Simulation summary

## LaAu6Ga4 (P-6m2)
r2SCAN meta-GGA results
formation enthalpy: -0.44 eV/atom

## Ti3Si2 (P4/mbm)
r2SCAN meta-GGA results
formation enthalpy: -0.79 eV/atom

## PdCoSi (P4/nmm)
r2SCAN meta-GGA results
formation enthalpy: -0.45 eV/atom

## WO3 (R3c)
r2SCAN meta-GGA results
formation enthalpy: -2.30 eV/atom
measured: WO3 (P21/c): formation enthalpy -200.84 kcal/mol (298 K)